DFT-HSE06 run on Cd₂MgS₃ in P3̄m1, trigonal, (101̄0) facet, 9.8 Å thick layer finished: VBM depth below vacuum = 5.6 eV
DFT-r2SCAN run on W6Mo in C2/m, (100) surface, 9.0 Å film finished: workfunction = 4.3 eV
DFT-HSE06 run on Pt₃Cs₂Se₄ in Fmmm, orthorhombic, substitutional P impurity at the Se site, on 1 of 16 sublattice sites finished: substitution energy E_sub = 1.1 eV
DFT-PBEsol run on wurtzstannite copper zinc silicon selenide, substitutional Te impurity at the Se site (site 3 of 3), on 1 of 16 sublattice sites finished: calculated largest Eg near the Fermi energy = 0.500 eV, calculated energy gap between occupied and unoccupied states = 0.500 eV [expt.: undoped Cu2ZnSiSe4 (wurtz-stannite, Pmn21): band gap = 2.2 eV (indirect, E parallel to c, extrapolated to 0 K)]
DFT-PBEsol run on chalcopyrite magnesium silicon phosphide, substitutional Y impurity at the Mg site, on 1 of 10 sublattice sites (remark: doubtful) finished: M_tot per cell = 0.304 μ_B, maximum spin magnetic moment on a single atom = 0.046 μ_B
DFT (LDA) run on CrAl in Pnma, (010) surface, 4.1 Å film (remark: doubtful) finished: calculated band gap = 0.0 eV
N12 run on Al₅Co₂Hf in I4/mmm, tetragonal, (100) facet, 9.8 Å thick layer finished: average DOS within approximately ±0.2 eV of the Fermi level = 0.677 states/eV per atom
DFT-HSE06 run on InAuCuBi in P3m1 finished: calculated band gap = 0.0 eV
r2SCAN+rVV10 run on Hf₂VSe₂S₄ in C2/m, monoclinic finished: mean interatomic distance between selenium and its 3 nearest neighbouring atoms = 2.622 Å, mean interatomic distance between sulfur and its 3 nearest neighbouring atoms = 2.488 Å
r2SCAN+rVV10 run on ScSe2 in C2/m, (001) surface, 5.2 Å film finished: surface energy γ = 0.4 J/m^2
DFT (LDA) run on FeMn₂ in C2/c, monoclinic, (001) facet, 9.8 Å thick layer finished: workfunction = 5.3 eV
SevenNet-0 (machine-learned potential) run on W₂TaZrC₄ in P2₁/m, monoclinic, (010) facet, 7.8 Å thick layer finished: surface energy γ = 2.4 J/m^2